First-principles data

Crystal & System & Method & Remark & Initial-state O 1s binding-energy shift (relative to its element's mean in the defect-free film) [eV] & Initial-state O 1s binding-energy shift (relative to the same atom without the defect) [eV] \\
\hline
a-InGaZnO$_4$ cooled at a rate of 270 × 10¹² K/s & O atom (bonded to 3 In and 1 Zn; 3.06 Å from the defect) at an O vacancy holding one H (charge -1; as H on metal; the missing O was bonded to 1 In, 1 Ga and 2 Zn; nearest metals Ga at 1.9 Å, Zn at 2.1 Å, In at 2.3 Å, Ga at 2.4 Å and Zn at 2.5 Å) & r2SCAN & not checked against measurements; a learned potential made the glass; metals trap two of the electrons, and in HSE06 such forms are almost never as stable as charge +1; without the cell's charged background, about 0.2 eV higher per unit of positive charge; with the core hole its sign may differ & -0.38 & 0.00 \\